Simulation summary

Crystal & Symmetry & System & Method & Remark & WF shift vs. the pristine surface [eV] \\
\hline
Cu & Fm-3m & adsorbed atomic I on the (100) surface, unreconstructed, with the step along [011], on the vicinal (9 -1 1) surface with terraces 11.4 Å wide, one I per 7.6 Å of step, with I at the step, bonded to 2 Cu of the terrace, 1 Cu of the step's edge and 2 Cu of the step's foot & DFT-PBEsol & converged only to about 0.04 eV & -0.09 \\